Calculated properties

compound; space group; case; method; Ir–Ge distance to the 4 nearest Ge neighbors [Å]; radial force constant k_r between Ir and each of its 4 nearest Ge neighbours [eV/Å²]
diamond-cubic Ge; Fd-3m; Ir on Ge's site, neutral, 1 unpaired electron; DFT (r2SCAN); 2.38; 10.3